MnTaO3F (space group #4) by a test of r2SCAN+U's magnetic order (no splitting calculated) -> average altermagnetic splitting ⟨ΔE⟩ from HSE06 0.000 eV
CoFeO(PO4) (space group #15) by a study of an altermagnet's splitting in HSE06 (with r2SCAN's k-mesh correction) (remark: from a coarse k-mesh) -> average altermagnetic splitting ⟨ΔE⟩ from HSE06 0.094 eV
FeCH3PO3·H2O (space group #7) by a test of r2SCAN+rVV10's magnetic order (no splitting calculated) -> average altermagnetic splitting ⟨ΔE⟩ from HSE06 0.000 eV
stannite Cu2FeSnS4 by a test of r2SCAN's magnetic order (no splitting calculated) -> average altermagnetic splitting ⟨ΔE⟩ from HSE06 0.000 eV
Os2O5 (space group #15) by a study of an altermagnet's splitting in HSE06 (with r2SCAN's k-mesh correction) -> average altermagnetic splitting ⟨ΔE⟩ from HSE06 0.091 eV
NiBrCl (space group #31) by a study of an altermagnet's splitting in HSE06 (with r2SCAN's k-mesh correction) (remark: from a coarse k-mesh) -> average altermagnetic splitting ⟨ΔE⟩ from HSE06 0.054 eV
ordered VSe0.5S0.5 (space group #187) by a test of r2SCAN+rVV10's magnetic order (no splitting calculated) -> average altermagnetic splitting ⟨ΔE⟩ from HSE06 0.000 eV
Mn3OF5 (space group #12) by a test of r2SCAN+U's magnetic order (no splitting calculated) -> average altermagnetic splitting ⟨ΔE⟩ from HSE06 0.000 eV
NiReO4 (space group #14) by a test of r2SCAN's magnetic order (no splitting calculated) -> average altermagnetic splitting ⟨ΔE⟩ from HSE06 0.000 eV
Rb3TaMn2As4 (space group #8) by a study of an altermagnet's splitting in HSE06 (with r2SCAN+rVV10's k-mesh correction) -> average altermagnetic splitting ⟨ΔE⟩ from HSE06 0.383 eV
MnV2O5 (space group #15) by a study of an altermagnet's splitting in HSE06 (with r2SCAN+U's k-mesh correction) (remark: from a coarse k-mesh) -> average altermagnetic splitting ⟨ΔE⟩ from HSE06 0.057 eV
Ca2ScRuO6 (space group #14) by a study of an altermagnet's splitting in HSE06 (with r2SCAN's k-mesh correction) (remark: from a coarse k-mesh) -> average altermagnetic splitting ⟨ΔE⟩ from HSE06 0.026 eV
Na3MoF6 (space group #14) by a test of r2SCAN+U's magnetic order (no splitting calculated) -> average altermagnetic splitting ⟨ΔE⟩ from HSE06 0.000 eV
MgMn4Te5 (space group P63/mmc) by a test of r2SCAN+rVV10's magnetic order (no splitting calculated) -> average altermagnetic splitting ⟨ΔE⟩ from HSE06 0.000 eV
Mn2FeCl6 (space group #18) by a study of an altermagnet's splitting in HSE06 (with r2SCAN+U+rVV10's k-mesh correction) (remark: from a coarse k-mesh) -> average altermagnetic splitting ⟨ΔE⟩ from HSE06 0.095 eV
RbCoF4 (space group C2/c) by a study of an altermagnet's splitting in HSE06 (with r2SCAN+U's k-mesh correction) (remark: from a coarse k-mesh) -> average altermagnetic splitting ⟨ΔE⟩ from HSE06 0.021 eV
BiFe2F3 (space group #5) by a test of r2SCAN+U's magnetic order (no splitting calculated) -> average altermagnetic splitting ⟨ΔE⟩ from HSE06 0.000 eV
LiLaTc2O6 (space group Pmc21) by a study of an altermagnet's splitting in HSE06 (with PBEsol's k-mesh correction) (remark: from a coarse k-mesh) -> average altermagnetic splitting ⟨ΔE⟩ from HSE06 0.022 eV
NiMnO(PO4) (space group #15) by a test of r2SCAN+U's magnetic order (no splitting calculated) -> average altermagnetic splitting ⟨ΔE⟩ from HSE06 0.000 eV
MnFeO2(OH)2 (space group P21) by a test of r2SCAN+U's magnetic order (no splitting calculated) -> average altermagnetic splitting ⟨ΔE⟩ from HSE06 0.000 eV
Mn2TlSbTe (space group #107) by a study of an altermagnet's splitting in HSE06 (with r2SCAN's k-mesh correction) -> average altermagnetic splitting ⟨ΔE⟩ from HSE06 0.156 eV
CsV2S2F (space group #123) by a test of r2SCAN's magnetic order (no splitting calculated) -> average altermagnetic splitting ⟨ΔE⟩ from HSE06 0.000 eV
LiFeSiO4 (space group #7) by a test of r2SCAN+U's magnetic order (no splitting calculated) -> average altermagnetic splitting ⟨ΔE⟩ from HSE06 0.000 eV
FeSbO3 (space group #160) by a test of r2SCAN+U's magnetic order (no splitting calculated) -> average altermagnetic splitting ⟨ΔE⟩ from HSE06 0.000 eV